First-principles data

Na2CuF5 (No. 44) / r2SCAN / Vzz at the Na nucleus: -0.75 ×10²¹ V/m² / asymmetry parameter η of the Na EFG tensor: 0.71 / Na quadrupolar coupling magnitude: 1.90 MHz / frequency of the uppermost Na NQR line: 1.03 MHz / Vzz at the Cu nucleus: 8.49 ×10²¹ V/m² / asymmetry parameter η of the Cu EFG tensor: 0.37
Sr2RhAgC (No. 123) / r2SCAN / Vzz at the Sr nucleus: -12.7 ×10²¹ V/m² / asymmetry parameter η of the Sr EFG tensor: 0.15 / Sr quadrupolar coupling magnitude: 93.3 MHz / frequency of the uppermost Sr NQR line: 15.5 MHz / Vzz at the Rh nucleus: -26.2 ×10²¹ V/m² / asymmetry parameter η of the Rh EFG tensor: 0.00
ZrAu2Al2 (No. 129) / r2SCAN / Vzz at the Zr nucleus: 5.99 ×10²¹ V/m² / asymmetry parameter η of the Zr EFG tensor: 0.00 / Zr quadrupolar coupling magnitude: 25.5 MHz / frequency of the uppermost Zr NQR line: 7.64 MHz
SrCd3O4 (No. 65) / r2SCAN / Vzz at the Sr nucleus: 1.90 ×10²¹ V/m² / asymmetry parameter η of the Sr EFG tensor: 0.96 / Sr quadrupolar coupling magnitude: 14.0 MHz / frequency of the uppermost Sr NQR line: 2.15 MHz
C11H11NO3S (No. 2) / r2SCAN+rVV10 / Vzz at the N nucleus: -7.72 ×10²¹ V/m² / asymmetry parameter η of the N EFG tensor: 0.06 / N quadrupolar coupling magnitude: 3.81 MHz / frequency of the uppermost N NQR line: 2.91 MHz / Vzz at the S nucleus: -18.4 ×10²¹ V/m² / asymmetry parameter η of the S EFG tensor: 0.93
Sc2PdZn3 (No. 69) / r2SCAN / Vzz at the Pd nucleus: 13.6 ×10²¹ V/m² / asymmetry parameter η of the Pd EFG tensor: 0.04 / Pd quadrupolar coupling magnitude: 216 MHz / frequency of the uppermost Pd NQR line: 64.9 MHz
Tl2IrBr2Cl4 (No. 12) / r2SCAN+rVV10 / Vzz at the Cl nucleus: 18.7 ×10²¹ V/m² / asymmetry parameter η of the Cl EFG tensor: 0.06 / Cl quadrupolar coupling magnitude: 36.9 MHz / frequency of the uppermost Cl NQR line: 18.5 MHz
Na2RhCuH6 (P-3m1) / r2SCAN / Vzz at the Cu nucleus: -10.9 ×10²¹ V/m² / asymmetry parameter η of the Cu EFG tensor: 0.00 / Cu quadrupolar coupling magnitude: 57.9 MHz / frequency of the uppermost Cu NQR line: 28.9 MHz / Vzz at the H nucleus: 0.88 ×10²¹ V/m² / asymmetry parameter η of the H EFG tensor: 0.22
Mg3Ni2IrIn3 (P-62m) / r2SCAN / Vzz at the Mg nucleus: -1.49 ×10²¹ V/m² / asymmetry parameter η of the Mg EFG tensor: 0.64 / Mg quadrupolar coupling magnitude: 7.15 MHz / frequency of the uppermost Mg NQR line: 2.01 MHz / Vzz at the Ni nucleus: 1.72 ×10²¹ V/m² / asymmetry parameter η of the Ni EFG tensor: 0.00
Y4MgAgZn2 (No. 166) / r2SCAN / Vzz at the Mg nucleus: -0.37 ×10²¹ V/m² / asymmetry parameter η of the Mg EFG tensor: 0.00 / Mg quadrupolar coupling magnitude: 1.77 MHz / frequency of the uppermost Mg NQR line: 0.530 MHz / Vzz at the Ag nucleus: 3.28 ×10²¹ V/m² / asymmetry parameter η of the Ag EFG tensor: 0.00
MnFe2Sb2(PO4)6 (No. 148) / r2SCAN+U / Vzz at the Mn nucleus: -4.78 ×10²¹ V/m² / asymmetry parameter η of the Mn EFG tensor: 0.00 / Mn quadrupolar coupling magnitude: 38.1 MHz / frequency of the uppermost Mn NQR line: 11.4 MHz / Vzz at the Fe nucleus: -0.27 ×10²¹ V/m² / asymmetry parameter η of the Fe EFG tensor: 0.00
Cs2HgIn2Cl6 (No. 2) / r2SCAN+rVV10 / Vzz at the Cs nucleus: 3.18 ×10²¹ V/m² / asymmetry parameter η of the Cs EFG tensor: 0.47 / Cs quadrupolar coupling magnitude: 0.264 MHz / frequency of the uppermost Cs NQR line: 0.055 MHz / Vzz at the In nucleus: -15.6 ×10²¹ V/m² / asymmetry parameter η of the In EFG tensor: 0.27
C9H8N2O2S (No. 4) / r2SCAN+rVV10 / Vzz at the S nucleus: 21.0 ×10²¹ V/m² / asymmetry parameter η of the S EFG tensor: 0.67 / S quadrupolar coupling magnitude: 35.3 MHz / frequency of the uppermost S NQR line: 18.9 MHz
MgTi2MnIr2Al2 (No. 115) / r2SCAN / Vzz at the Mg nucleus: -0.04 ×10²¹ V/m² / Vzz at the Ti nucleus: 0.98 ×10²¹ V/m² / asymmetry parameter η of the Ti EFG tensor: 0.88 / Ti quadrupolar coupling magnitude: 5.85 MHz / frequency of the uppermost Ti NQR line: 1.15 MHz / Vzz at the Mn nucleus: -0.17 ×10²¹ V/m²
SrPd2Ga3 (Cmcm) / r2SCAN / Vzz at the Sr nucleus: -3.86 ×10²¹ V/m² / asymmetry parameter η of the Sr EFG tensor: 0.28 / Sr quadrupolar coupling magnitude: 28.4 MHz / frequency of the uppermost Sr NQR line: 4.71 MHz / Vzz at the Pd nucleus: -4.20 ×10²¹ V/m² / asymmetry parameter η of the Pd EFG tensor: 0.76
Gd3RuO7 (No. 63) / r2SCAN / Vzz at the Ru nucleus: 6.88 ×10²¹ V/m² / asymmetry parameter η of the Ru EFG tensor: 0.03 / Ru quadrupolar coupling magnitude: 76.5 MHz / frequency of the uppermost Ru NQR line: 22.9 MHz
NaTlTiCl6 (No. 149) / r2SCAN+rVV10 / Vzz at the Na nucleus: 0.31 ×10²¹ V/m² / asymmetry parameter η of the Na EFG tensor: 0.00 / Na quadrupolar coupling magnitude: 0.785 MHz / frequency of the uppermost Na NQR line: 0.393 MHz / Vzz at the Tl nucleus: -0.97 ×10²¹ V/m² / asymmetry parameter η of the Tl EFG tensor: 0.00
Sr2DyRuO6 (P21/c) / r2SCAN / Vzz at the Sr nucleus: -4.34 ×10²¹ V/m² / asymmetry parameter η of the Sr EFG tensor: 0.47 / Sr quadrupolar coupling magnitude: 32.0 MHz / frequency of the uppermost Sr NQR line: 5.24 MHz / Vzz at the Ru nucleus: 0.51 ×10²¹ V/m² / asymmetry parameter η of the Ru EFG tensor: 0.89
Fe5Si3 (No. 229) / r2SCAN / Vzz at the Si nucleus: -1.77 ×10²¹ V/m² / asymmetry parameter η of the Si EFG tensor: 0.00
Th3Pt4Al4 (No. 71) / r2SCAN / Vzz at the Al nucleus: 1.54 ×10²¹ V/m² / asymmetry parameter η of the Al EFG tensor: 0.37 / Al quadrupolar coupling magnitude: 5.47 MHz / frequency of the uppermost Al NQR line: 1.60 MHz
SrPd7Sb2P2 (No. 12) / r2SCAN / Vzz at the Sr nucleus: 5.65 ×10²¹ V/m² / asymmetry parameter η of the Sr EFG tensor: 0.26 / Sr quadrupolar coupling magnitude: 41.7 MHz / frequency of the uppermost Sr NQR line: 6.91 MHz / Vzz at the Sb nucleus: -10.4 ×10²¹ V/m² / asymmetry parameter η of the Sb EFG tensor: 0.72
TlAgYCl5 (No. 15) / r2SCAN+rVV10 / Vzz at the Tl nucleus: 9.59 ×10²¹ V/m² / asymmetry parameter η of the Tl EFG tensor: 0.77 / Vzz at the Ag nucleus: -5.65 ×10²¹ V/m² / asymmetry parameter η of the Ag EFG tensor: 0.44 / Vzz at the Y nucleus: -3.92 ×10²¹ V/m² / asymmetry parameter η of the Y EFG tensor: 0.89
WMo6Cr (No. 123) / r2SCAN / Vzz at the Cr nucleus: 0.16 ×10²¹ V/m² / asymmetry parameter η of the Cr EFG tensor: 0.00 / Cr quadrupolar coupling magnitude: 0.589 MHz / frequency of the uppermost Cr NQR line: 0.294 MHz
LaCr2CmO6 (No. 26) / r2SCAN+U / Vzz at the La nucleus: -11.3 ×10²¹ V/m² / asymmetry parameter η of the La EFG tensor: 0.56 / La quadrupolar coupling magnitude: 56.1 MHz / frequency of the uppermost La NQR line: 11.6 MHz / Vzz at the Cr nucleus: 0.196 ×10²¹ V/m² / asymmetry parameter η of the Cr EFG tensor: 0.29
SrAg4F12 (Im-3m) / r2SCAN / Vzz at the Ag nucleus: 0.99 ×10²¹ V/m² / asymmetry parameter η of the Ag EFG tensor: 0.00 / Vzz at the Sr nucleus: 0.00 ×10²¹ V/m² / Vzz at the F nucleus: 20.9 ×10²¹ V/m² / asymmetry parameter η of the F EFG tensor: 0.17
Gd3AlO (No. 221) / r2SCAN / Vzz at the Gd nucleus: -10.7 ×10²¹ V/m² / asymmetry parameter η of the Gd EFG tensor: 0.14 / Gd quadrupolar coupling magnitude: 329 MHz / frequency of the uppermost Gd NQR line: 165 MHz / Vzz at the Al nucleus: 0.14 ×10²¹ V/m² / asymmetry parameter η of the Al EFG tensor: 0.00
Mg2PtZn6 (No. 12) / r2SCAN / Vzz at the Mg nucleus: 1.39 ×10²¹ V/m² / asymmetry parameter η of the Mg EFG tensor: 0.12 / Mg quadrupolar coupling magnitude: 6.68 MHz / frequency of the uppermost Mg NQR line: 2.00 MHz
CaAg2SnBr6 (R-3) / r2SCAN+rVV10 / Vzz at the Sn nucleus: -1.04 ×10²¹ V/m² / asymmetry parameter η of the Sn EFG tensor: 0.00 / Vzz at the Br nucleus: 12.6 ×10²¹ V/m² / asymmetry parameter η of the Br EFG tensor: 0.09 / Br quadrupolar coupling magnitude: 94.4 MHz / frequency of the uppermost Br NQR line: 47.3 MHz
Ba2Ni3Si5 (No. 72) / r2SCAN / Vzz at the Ba nucleus: -8.83 ×10²¹ V/m² / asymmetry parameter η of the Ba EFG tensor: 0.83 / Ba quadrupolar coupling magnitude: 50.4 MHz / frequency of the uppermost Ba NQR line: 28.0 MHz
KYCdSe3 (No. 63) / r2SCAN+rVV10 / Vzz at the K nucleus: -0.144 ×10²¹ V/m² / asymmetry parameter η of the K EFG tensor: 0.89 / K quadrupolar coupling magnitude: 0.210 MHz / frequency of the uppermost K NQR line: 0.118 MHz / Vzz at the Y nucleus: 4.99 ×10²¹ V/m² / asymmetry parameter η of the Y EFG tensor: 0.25
Y2Ga3Ge2 (No. 12) / r2SCAN / Vzz at the Y nucleus: 1.68 ×10²¹ V/m² / asymmetry parameter η of the Y EFG tensor: 0.74 / Vzz at the Ge nucleus: 6.98 ×10²¹ V/m² / asymmetry parameter η of the Ge EFG tensor: 0.66 / Ge quadrupolar coupling magnitude: 33.1 MHz / frequency of the uppermost Ge NQR line: 5.31 MHz
Y2CuAg (No. 123) / r2SCAN / Vzz at the Ag nucleus: 0.36 ×10²¹ V/m² / asymmetry parameter η of the Ag EFG tensor: 0.00